Calculated properties

- gaseous GaH2(NHtBu), name: (tert-butylamido)dihydridogallium: ωB97M-V//ωB97X-D3(BJ) (remark: the ion is at best metastable) Ga 4p character of the added electron's orbital in the geometry-optimised anion 61 %, Ga 4s character of the added electron's orbital in the geometry-optimised anion 13 %, N 2p character of the added electron's orbital in the geometry-optimised anion 10 %, H 1s character of the added electron's orbital in the geometry-optimised anion 8 %, fraction of the relaxed anion's excess-electron orbital outside the occupied free-atom shells 6 %, rms radius of the added electron's orbital at the anion equilibrium geometry 2.2 Å